Calculated properties

formula  space group  system  functional  result
PbVN<sub>2</sub>F<sub>2</sub>  Pm  on the lattice of HfVN2F2  DFT-PBEsol  density of states within about 0.2 eV of the Fermi level 0.389 states/eV per atom
copper(I) gallium oxide  R3m  +2.4% biaxial strain in the (10-10) plane  DFT (LDA)  density of states within about 0.2 eV of the Fermi level 0.338 states/eV per atom; mean Fermi velocity 1.709 10⁵ m/s; energy relative to the unstrained cell 4.894 meV/atom; mean in-plane stress, positive in tension 3.167 GPa